First-principles data

Q: What does HSE06 on r2SCAN+rVV10 geometries give for monoclinic (P21/c) Hf0.25Zr0.75O2 with Si on 3.12% of the cation sites (stress-free, one quasi-random Zr24Hf7SiO64 cell) (remark: not checked against measurements)?
A: The highest filled level relative to the polar Pca21 phase's (aligned at the anions) is 0.06 eV and the lowest empty level relative to the polar Pca21 phase's (aligned at the anions) is -0.23 eV.

Task: estimate the HSE06 on r2SCAN+rVV10 geometries result for antipolar orthorhombic (Pbca) HfO2 co-doped with 3.12 cat.% Y and 3.12 cat.% V (stress-free, Hf30YVO64 SQS supercell, one configuration) (remark: not checked against measurements).
Answer: highest filled level relative to the polar Pca21 phase's (aligned at the anions) -0.16 eV and lowest empty level relative to the polar Pca21 phase's (aligned at the anions) -0.11 eV

Q: What does HSE06 on r2SCAN+rVV10 geometries give for orthorhombic antipolar Hf0.5Zr0.5O2 (space group No. 61, Pbca) containing terbium on 12.5% of its cation sites and charge-balancing oxygen vacancies on 3.12% of its O sites (stress-free, Hf14Zr14Tb4O62 SQS supercell, one configuration) (remark: not checked against measurements; 4f levels left out)?
A: The highest filled level relative to the polar Pca21 phase's (aligned at the anions) is -0.06 eV and the lowest empty level relative to the polar Pca21 phase's (aligned at the anions) is -0.05 eV.

Q: What does HSE06 on r2SCAN+rVV10 geometries give for strontium and tungsten co-doped o-HfO2 (Pbcn), dopant contents 6.25% Sr and 6.25% W of cation sites (stress-free, Hf28Sr2W2O64 SQS supercell, one configuration) (remark: not checked against measurements)?
A: The highest filled level relative to the polar Pca21 phase's (aligned at the anions) is -0.22 eV and the lowest empty level relative to the polar Pca21 phase's (aligned at the anions) is 0.23 eV.